According to r²SCAN, TiWO4 (space group P21/m) has a volume of 11 Å³/atom.
According to r2SCAN+U, Cs4Fe2Ga3Cr3O16 (space group P-4) has a density of 3.86 g/cm³ and an energy above competing phases of 166 meV/atom.
At the r²SCAN level, LiB (space group R-3m) shows a volume of 12 Å³/atom.
According to strained cells' levels (r2SCAN, without spin-orbit coupling), AgInTeSe (space group I2_12_12_1) (temperature: 900, bands: hse06, carriers: holes, doping: 19) has a holes' deformation potential of 2.6 eV.
At the r²SCAN level, Mg7In4 (space group P-6m2) shows a bulk modulus of 45 GPa.
According to r²SCAN, ThNF (space group R-3m) has a volume of 16 Å³/atom.
At the r2SCAN+rVV10 level, NbTeCl3OF4 (space group Cm) shows a density of 3.80 g/cm³, an energy above competing phases of 40 meV/atom and a cohesive energy of 4.15 eV/atom.
At the r²SCAN level, Sc3H2S2(10-11) (space group R-3m) shows a work function of 3.5 eV.
According to r²SCAN, MnHg2In4Sn2 (space group P2/m) has a volume of 25 Å³/atom.
According to HSE, MgMnTeO6 (space group P42nm) has a calculated band gap of 2.1 eV.
According to r²SCAN, GaAlO3 (space group R3c) has a density of 5.32 g/cm³, an energy above competing phases of 15 meV/atom and a cohesive energy of 5.67 eV/atom.
At the rev-vdW-DF2 level, SrNiO3 (space group C2/c) shows a calculated least direct gap of 0.66 eV.
According to r²SCAN, BaRe2O8 (space group I-4) has a bulk modulus of 24 GPa.
At the r²SCAN level, NaCl-type MgSe (temperature: 300) shows a lattice thermal conductivity in its best direction at 300 K by the Boltzmann equation in r2SCAN of 10.78 W/(m K), a mean lattice thermal conductivity with one isotope of each element at 300 K by the Boltzmann equation in r2SCAN of 11.15 W/(m K), a share of the heat-carrying phonons' scattering that is by four-phonon collisions at 300 K by the Boltzmann equation in r2SCAN of 20.1 %, a free path beyond which half of the heat is carried at 300 K by the Boltzmann equation in r2SCAN of 89.4 nm, a lattice thermal conductivity along a at 300 K by the Boltzmann equation in r2SCAN of 10.78 W/(m K) and a lattice thermal conductivity along b at 300 K by the Boltzmann equation in r2SCAN of 10.78 W/(m K).
According to r2SCAN+rVV10, LuSe2S (space group Cmcm) has a net moment of 0.0 μB/atom.
According to r²SCAN, CaCo2SiO6 (space group C2/m) has an electronic permittivity by r2SCAN of 4.43.
According to r²SCAN, K6Mg3As4S13(10-11) (space group R3c) has a surface energy of 0.4 J/m2.
According to r²SCAN, Sc2PS (space group R-3m) has a shear modulus of 71 GPa and a Young's modulus of 173 GPa.
At the Boltzmann equation in r2SCAN level, Ba9Mn7O21 (space group R-3c) (temperature: 300) shows a mean width of the phonons, as a share of their frequency, at 300 K by the Boltzmann equation in r2SCAN of 3.07 % and a share of the lattice thermal conductivity that is tunnelling between modes at 300 K by the Boltzmann equation in r2SCAN of 24.60 %.
According to r2SCAN+rVV10, TiOBrF (space group Cmcm) has a net moment of 0.0 μB/atom.
According to r2SCAN+rVV10, K2NaSbSeS3 (space group Cmc2_1) (remark: without LO-TO splitting) has a top optical phonon of 375 cm-1.
At the r²SCAN level, CoNi2Si6 (space group Immm) (spin-orbit: if heavy) shows a resistivity at 300 K of a square wire 8 nm wide in r2SCAN, with any correction for spin-orbit coupling of 22.4 μΩ cm.
According to r²SCAN, YPt3B (space group P4mm) has a net moment of 0.0 μB/atom.
At the r2SCAN+rVV10 level, YTc3Si2 (space group Cccm) (remark: the magnetic order is undecided) shows a net moment of 0.0 μB/atom.